DFT results

1. low-cristobalite SiO2 (101) facet terminated by single silanols at 4.9/nm², C atom (bonded to 3 H and C; one of 6 alike) of intact adsorbed Al(OiPr)3, adsorbed at an areal density of 0.61/nm²: r2SCAN+rVV10 bond distance R(C–H) 1.09 angstrom, carbon–carbon bond length 1.52 angstrom, z − z(top heavy atom of the adsorbate-free surface) 2.1 angstrom